{"compound": "yttrium indium oxide", "space_group": "R32, no. 155", "method": "DFT-PBEsol", "lowest optical phonon at the zone centre (negative if imaginary) [cm⁻¹]": 135.0, "mean electronic relative permittivity": 4.483, "long-wavelength refractive index (mean over directions)": 2.117, "birefringence (extraordinary less ordinary index)": -0.071}
{"compound": "fluorite cadmium(II) fluoride", "space_group": "Fm3̄m, no. 225", "method": "rev-vdW-DF2", "lowest optical phonon at the zone centre (negative if imaginary) [cm⁻¹]": 192.8}
{"compound": "L10 NiCu", "space_group": "P4/mmm, no. 123", "method": "DFT (LDA)", "lowest optical phonon at the zone centre (negative if imaginary) [cm⁻¹]": 202.0}
{"compound": "scheelite-type potassium pertechnetate", "space_group": "I4₁/a, no. 88", "system": "at p = 12 GPa", "method": "DFT-PBE", "lowest optical phonon at the zone centre (negative if imaginary) [cm⁻¹]": 83.83}